Calculated properties

samarium aluminate perovskite; PBE; shear modulus 110 GPa; Young's modulus 273 GPa [measured: shear modulus 123 GPa (perovskite, isotropic aggregate)]
FeCoAs [P-62m]; r2SCAN; shear modulus 74 GPa; Young's modulus 193 GPa
CaV(BO3)2 [P-1]; r2SCAN; shear modulus 59 GPa; Young's modulus 153 GPa
V2GaC MAX phase; r2SCAN; shear modulus 132 GPa; Young's modulus 321 GPa
Pr2NiMnO6 [P21/c]; r2SCAN; shear modulus 83 GPa; Young's modulus 216 GPa
CuAl2-type Ta2Ni [I4/mcm]; r2SCAN; shear modulus 98 GPa; Young's modulus 258 GPa
EuPtSn [Pnma]; r2SCAN; shear modulus 31 GPa; Young's modulus 83 GPa
niobium oxytrichloride [P-421m], spin-restricted; r2SCAN+rVV10; shear modulus 11.8 GPa; Young's modulus 28.9 GPa
MgCo6P4 [P-6m2]; r2SCAN; shear modulus 100.6 GPa; Young's modulus 261 GPa
Pt2CuZn [I4/mmm]; r2SCAN+rVV10; shear modulus 67 GPa; Young's modulus 182 GPa
Ti6GaSn [P-3m1]; PBE; shear modulus 24 GPa; Young's modulus 66 GPa
K3BP2 [I4/mmm]; r2SCAN+rVV10; shear modulus 8.4 GPa; Young's modulus 22.6 GPa
Cu2GaSe2I [Cmc21]; r2SCAN+rVV10; shear modulus 20.6 GPa; Young's modulus 54.1 GPa
LaPt2In [P63/mmc]; r2SCAN; shear modulus 36 GPa; Young's modulus 97 GPa
Heusler Ni2ZrIn [Fm-3m]; r2SCAN; shear modulus 58.8 GPa; Young's modulus 157 GPa
BaBe2P2 [I4/mmm]; r2SCAN; shear modulus 50.4 GPa; Young's modulus 122 GPa